Simulation summary

ordered Co$_2$Sn$_3$Te$_{1.5}$S$_{1.5}$ (space group R3)
functional: r2SCAN
a-axis lattice thermal conductivity at 300 K (r2SCAN, phonon BTE): 2.29 W/mK
component of the lattice thermal conductivity tensor along b at 300 K (DFT-r2SCAN, BTE): 2.29 W/mK
c-axis κ$_{lat}$ at 300 K from first-principles Boltzmann transport (r²SCAN): 2.87 W/mK
Λ$_{50}$ at 300 K (phonon BTE, r2SCAN): 108.9 nm
average lattice thermal conductivity κ$_L$ at 300 K without isotope scattering (Boltzmann transport equation, r2SCAN): 2.51 W/mK
r2SCAN BTE 4ph share of heat-carrying phonon scattering at T = 300 K: 9.9 %

Ge2Mo2N5 (space group R3m)
functional: r2SCAN
net magnetization: 0.00 μB per atom

Ag3Zn4Ga (space group P-6m2)
functional: r2SCAN, from the Fermi surface
⟨ω$_p$⟩: 7.49 eV

ScInMoO$_6$ (space group Pnc2)
functional: r2SCAN
density: 5.50 g/cc
ΔE vs. competing phases: 57 meV atom⁻¹
crystal binding energy relative to isolated atoms: 5.71 eV per atom

LaAgTi$_2$O$_6$ (space group Cmmm), gap: own, wavelength: 589, thickness: 500
functional: r2SCAN with independent particles and r2SCANh's gap, where absorption reaches 1 per μm
absorption onset (α = 1 μm⁻¹): 3.18 eV

BaGa2SiS6 (space group P1)
functional: HSE06
net magnetization: 0.00 μB per atom

Th$_3$Ni$_4$Ge$_4$ (space group Immm)
functional: Ziman's formula (on r2SCAN's electron-phonon coupling, with PBEsol's spin-orbit correction)
d ln ρ$_e$-ph/dT at T = 300 K (r2SCAN, SOC-corrected where applicable): 0.351 % per K

BaCu$_2$O$_4$ (space group Cmmm)
functional: r2SCAN+rVV10 with independent particles and HSE06's gap
V$_d$: 12.8
spread of the absorption onset energy E$_{onset}$ between polarisations: 0.17 eV
ε$_∞$ (IPA): 4.36
photovoltaic efficiency limit for an absorber thickness of 500 nm: 2.8 %
abs. coeff. (589 nm): 0.00 per μm

BeSiSb2 (space group I-42d), (103) surface
functional: r2SCAN+rVV10
remark: may be polar
surface energy σ: 1.05 J/m^2

Ca$_4$Pd$_3$Ag (space group Im-3m), spin-orbit: if heavy
functional: phonons alone in r2SCAN, at 300 K
ρ$_{ph}$(300 K) from r2SCAN with any SOC correction: 8.51 μΩ cm
electron MFP at 300 K (r²SCAN, incl. SOC correction if any): 23.0 nm

Cs$_3$InAs$_2$ (space group P2$_1$/c), temperature: 300
functional: r2SCAN+rVV10
c-axis κ$_{lat}$ at 300 K from first-principles Boltzmann transport (r²SCAN): 0.23 W/mK

SrV$_{10}$O$_{15}$ (space group Cmce)
functional: r2SCAN+U
remark: without LO-TO splitting
highest phonon wavenumber at q = 0 (without LO–TO splitting): 660 cm-1

LaY$_4$Te$_6$ (space group Cmcm)
functional: r2SCAN+rVV10
signed spin polarisation of the current (majority +, minority −): 0.00 %
root-mean-square Fermi speed ⟨v_F²⟩^(1/2): 4.88 10⁵ m/s
smallest unscreened plasma frequency for any polarisation direction: 1.13 eV
electron mean free path–resistivity product λρ_0: 33.7 10⁻¹⁶ Ω m²
ρλ figure of merit along the optimum axis: 23.2 10⁻¹⁶ Ω m²
(ρλ)_max (worst axis): 160.0 10⁻¹⁶ Ω m²

Pd2Te3 (space group R-3c)
functional: PBEsol
shear modulus μ: 17 GPa
E: 49 GPa

Na$_2$CuZrO$_4$ (space group C2/m)
functional: r2SCAN+U
density: 4.73 g/cc
ΔE vs. competing phases: 57 meV atom⁻¹

Y$_{11}$Fe$_{12}$C$_{18}$ (space group Pmm2)
functional: r2SCAN
remark: the magnetic order is undecided
net magnetization: 0.49 μB per atom